Al8Mo3 [#12], chlorine substitutional on aluminum, Wyckoff 4i Al site, nearest atom Al at 2.65 Å, cell angle β = 101° by PBEsol + defect scattering theory (remark: not checked against measurements; only the initial slope, as a whole at.% may add far less; may not be converged with the cell's size) → orientationally averaged specific residual resistivity (dilute limit) 4090 μΩ cm per at.%
EtCOOH adsorbed on fluorinated α-Al2O3(0001), with 15.3 bridging F per nm², molecular adsorbate, areal density 0.73 nm⁻² by ωB97M-V//r2SCAN+rVV10 (remark: not checked against measurements) → E_slab+ads − E_slab − E_ads,free -0.38 eV
a-InGaZnO4 cooled at a rate of 3 × 10¹² K/s, H atom (neighbours In at 1.79 Å (which has 3 O), Ga at 1.95 Å (4 O); nearest O at 2.27 and 2.58 Å) at an O vacancy holding one H (charge -1; as H on metal; the missing O was bonded to 3 In; nearest metals In at 1.9 Å, In at 1.9 Å, In at 2.0 Å, Zn at 2.9 Å and Ga at 3.5 Å) by HSE06 on r2SCAN geometries (remark: such values missed their lab check, which had only other elements; a learned potential made the glass; metals trap two of the electrons, and in HSE06 such forms are almost never as stable as charge +1; includes a lasting rearrangement of the glass) → C_Q (e²qQ/h) of ²H 0.052 MHz, quadrupolar asymmetry parameter ηQ 0.36
SbH3 adsorbed on α-cristobalite SiO2(101) with 4.9 single silanols per nm², coverage 0.61 per nm², intact by r2SCAN+rVV10 → net Bader charge of the adsorbate 0.02 e, adsorption-induced vacuum level shift 0.08 eV
Cu(111) (clean surface), (cyclopentadienyl)tris(dimethylamido)hafnium adsorbed on a full inhibitor layer of pyridine (bound by pyridine → C5H4N* + ½ H2; 4.7 per nm²), A = 1.48 nm² per cell by transition-state theory on r2SCAN+rVV10 (remark: not checked against measurements; with estimated vibrations) → common logarithm of k_des in s⁻¹ for the molecularly adsorbed species leaving intact at 150 °C 12.7
gaseous GeF4(OH2), name: aquatetrafluorogermanium by PBE0-D3(BJ)//ωB97X-D3(BJ) (remark: not checked against measurements) → vertical IE 13.44 eV, electron affinity (vertical) 0.26 eV, AEA (anion consists of loosely bound fragments) 1.70 eV, VDE of the anion (dissociated into weakly bound fragments) 4.25 eV
HfO2 [Pca21], C on O's site next to a vacancy of O, in its lowest form at each charge by DD-r2SCAN (remark: not checked against measurements) → algebraically smallest eigenvalue of Pij, the elastic dipole tensor, in the -4 charge state with EF at the valence-band edge (positive if the crystal expands) -1.1 eV, elastic dipole tensor, middle principal component, q = -4, EF at VBM, positive if the defect expands the lattice 24.4 eV, P1 in the -4 charge state for EF = Ev (elastic dipole principal values ordered P1 ≥ P2 ≥ P3, positive for dilatation of the crystal) 28.0 eV
HCN* → CH* + N* step on the Si-terminated IrSi(011) slab (axes b < a < c) by harmonic transition-state theory on r2SCAN+rVV10//rev-vdW-DF2 (remark: the same calculation in rev-vdW-DF2 missed its lab check on barriers; a much lower path may exist) → log10(k1/s⁻¹), forward step, T = 200 °C -13.1, log10(k1/s⁻¹), forward step, T = 300 °C -8.6, log10(k1/s⁻¹), forward step, T = 400 °C -5.4, log10 of the reverse reaction rate per site in s⁻¹ at unit coverages and 300 °C 5.8, log10 of the reactive uptake coefficient per gas-surface collision at T = 300 °C -12.3
pristine TiN(100), C atom (bonded to 2 C and O, and to Ti of the surface) of intact adsorbed hexafluoroacetylacetone (enol), areal coverage of 0.86 per square nanometer by r2SCAN ΔSCF on r2SCAN+rVV10 geometries (remark: not checked against measurements; at best metastable, as a reacted form is lower) → core-level C 1s binding-energy shift (relative to C bonded to O and 2 C in gaseous Hhfac, 1.31, 1.36 and 1.52 Å from its heavy neighbours, after adding the adsorbate-free surface's work function) -5.62 eV, initial-state part of the C 1s shift (relative to C bonded to O and 2 C in gaseous Hhfac, 1.31, 1.36 and 1.52 Å from its heavy neighbours, after adding the adsorbate-free surface's work function) -3.25 eV, final-state (screening) part of the C 1s shift (relative to C bonded to O and 2 C in gaseous Hhfac, 1.31, 1.36 and 1.52 Å from its heavy neighbours, after adding the adsorbate-free surface's work function) -2.37 eV
the reaction cyclo[CH2CH2CH2CH2CH2CH2CH2CH2]* → cyclo[CH2CH2CH2CH2CH2CH2CH2CH]* + H* on Ir(211) by harmonic transition-state theory on rev-vdW-DF2 (remark: this method missed its lab check on barriers) → log10(k1/s⁻¹), forward step, T = 200 °C 10.3, log10(k1/s⁻¹), forward step, T = 300 °C 10.8, log10(k1/s⁻¹), forward step, T = 400 °C 11.1, log10 of the reverse reaction rate per site in s⁻¹ at unit coverages and 300 °C 4.1, log10 of the reactive uptake coefficient per gas-surface collision at T = 300 °C 0.0
ZrO2 (Pca2₁) doped with Ce at 9.38% of the cation sublattice, stress-free boundary conditions, one quasirandom Zr29Ce3O64 simulation cell, whole-cell polarization switching that swaps polar and spacer layers by DFT-LDA (remark: not checked against measurements) → polarisation switching barrier 19.8 meV per formula unit, total energy change on polarization reversal with the dopant configuration frozen 0.0 meV per formula unit, spontaneous polarisation along c, taken as half the switched charge 50.8 μC/cm2
WF6 + SiH3 → WF5 + SiH3F reaction with all species adsorbed on the Si-terminated (112) surface of the tetragonal phase of WSi2 by optB88-vdW//rev-vdW-DF2 (remark: this method puts whole depositions too far uphill) → reaction energy at infinite separation of the adsorbed species -0.02 eV